DFT results

- tetragonal TiCr$_2$Ag$_9$ in #123: DFT (PBEsol) total magnetic moment per atom 0.9 Bohr magnetons per atom
- tetragonal Zn$_8$Si in #139: DFT (PBEsol) formation enthalpy 0.1 eV atom⁻¹
- hexagonal FeCoPt in #194, pressurized to 1.5 GPa: DFT (PBEsol) unit-cell parameter a 4.074 Å, c 5.166 Å, crystallographic density D$_x$ 13.86 g/cm^3, mean nearest-neighbour distance 2.429 Å, smallest first-neighbour distance of iron 2.352 Å, distance from iron to the furthest atom in its first coordination sphere 2.683 Å
- ordered Bi2S0.5Se0.5Te2 in R3m, no. 160, ε_[11-20] = -1%, uniaxial: HSE06 hybrid DFT calculated lowest direct bandgap 0.506 eV
- hexagonal ordered Ba$_{0.5}$Sr$_{0.5}$O in #187: DFT (PBEsol) static relative permittivity 19
- orthorhombic ordered In$_{0.5}$Ga$_{0.5}$N in #65: DFT (PBEsol) atomic volume 11 A^3/atom
- rhombohedral NiSbSn in #166, -1.5% (0001) biaxial strain: r2SCAN meta-GGA atomic volume 21 A^3/atom
- orthorhombic TiVMo$_2$N$_2$ in #38: DFT-LDA D(E) averaged from about 0.2 eV below to about 0.2 eV above E$_F$ 0.646 states/eV per atom
- tetragonal SmLa$_2$O$_4$Cl in #123: SOGGA atomic volume 18 A^3/atom
- NaCl-type HgS: vdW-DF-cx Θ$_D$ (elastic) 213.3 K; vs experimental value: HgS (phase not stated): Debye temperature 152 K (calorimetric, extrapolated to 0 K)
- inverse Heusler Fe$_2$CoGe, +2% uniaxial deformation along [001], cell otherwise fixed: DFT (PBEsol) (remark: doubtful) spin polarization P close to the Fermi level 10.45 %
- orthorhombic BeZn$_3$TeS$_3$ in #38: PET-OMAD-S+D3(BJ) (machine-learned potential) atomic volume 19 A^3/atom
- tetragonal Na$_2$InH$_5$ in #123: AM05 hole eff. mass (directional harmonic avg.) 0.737 mₑ
- monoclinic HgPbMn$_2$Te$_4$ in #12: r2SCAN meta-GGA total magnetic moment per atom 1.1 Bohr magnetons per atom
- HfNbCSi in P-3m1: DFT (PBEsol) D(E) averaged from about 0.2 eV below to about 0.2 eV above E$_F$ 0.359 states/eV per atom
- monoclinic RhRu$_4$Ni$_3$ in #10: HSE06 hybrid DFT D(E) averaged from about 0.2 eV below to about 0.2 eV above E$_F$ 0.852 states/eV per atom, Voigt–Reuss–Hill shear modulus 149.6 GPa, Hill-averaged Young's modulus 382.4 GPa, VRH Poisson's ratio 0.278, longitudinal sound speed in the polycrystalline material 6.527 km/s, speed of sound (shear waves, polycrystal) 3.618 km/s
- trigonal Ba$_3$Ca$_2$Nb$_4$O$_{15}$ in #156: HSE06 hybrid DFT (remark: doubtful: the result may have an error that comes from the set-up or the analysis) mean first-shell distance at the Ca site 2.711 Å
- Li2HgBr4 in Aem2: DFT (PBEsol) total energy with respect to the I$\bar{4}$2m-ordered phase 16.56 meV atom⁻¹
- KTlCl2 in R-3m: DFT-LDA formation enthalpy -1.6 eV atom⁻¹
- tetragonal SiS$_2$ in #140: HSE06+D3 crystallographic density D$_x$ 1.779 g/cm^3, mean nearest-neighbour distance 2.126 Å, unit-cell parameter a 7.864 Å, c 5.568 Å, ⟨d⟩ from the S site to its 2 NNs 2.126 Å; vs experimental value: SiS2 (orthorhombic, Ibam): density 2.02 g/cm³
- tetragonal Ti$_3$In in #139: r2SCAN meta-GGA D(E) averaged from about 0.2 eV below to about 0.2 eV above E$_F$ 0.797 states/eV per atom, mean Fermi speed 2.711 10⁵ m/s
- trigonal LaPtSbO$_6$ in #149: r2SCAN meta-GGA formation enthalpy -2.0 eV atom⁻¹
- C6H8O2 in C2/c, at 2 GPa: HSE06+D3(BJ) calculated lowest direct bandgap 3.522 eV
- orthorhombic HfRhP in #62, -1.5% (001) biaxial strain: HSE06 hybrid DFT energy relative to the unstrained structure 8.808 meV atom⁻¹, average in-plane stress (tensile positive) -6.448 GPa
- cubic Mg$_7$Sn in #225, +1% (001) biaxial strain: HSE06 hybrid DFT calculated band gap E$_g$ 0.0 eV
- tetragonal Ta$_2$CrMo in #123: DFT (PBEsol) atomic volume 15 A^3/atom
- Sr3SnS in Pm-3m: HSE06 hybrid DFT calculated lowest direct bandgap 0.406 eV
- Hg7Se5Te2 in R3m, -1.5% biaxial strain in the (0001) plane: PET-OMAD-S+D3(BJ) (machine-learned potential) energy relative to the unstrained structure 3.086 meV atom⁻¹, average in-plane stress (tensile positive) -1.115 GPa
- monoclinic InCu$_7$O$_4$ in #12: r2SCAN meta-GGA hole eff. mass (directional harmonic avg.) 1.487 mₑ
- barium nickel trioxide in P6<sub>3</sub>mc, +2.25% biaxial strain in the (0001) plane: PBEsol+DMFT largest persistent d-electron local moment in the paramagnet 0.000 Bohr magnetons, largest instantaneous d-shell moment m$_{inst}$ 1.183 Bohr magnetons
- cubic WRhCoCu in #216: HSE06 hybrid DFT atomic volume 13 A^3/atom
- rhombohedral Ge$_2$S$_3$H$_2$ in #148, pressurized to 4.5 GPa: RS-DDH calculated band gap E$_g$ 3.2 eV